First-principles data

Calculations on ordered Ga₀.₅Al₀.₅ (R3̄m) with PBEsol yield a density of states within about 0.2 eV of the Fermi level of 0.392 states/eV per atom and a mean Fermi velocity of 14.23 10⁵ m/s.

With PBE, we obtain for AuAg (101̄0) (R3̄m) (4.2 Å film) a density of states within about 0.2 eV of the Fermi level of 0.308 states/eV per atom.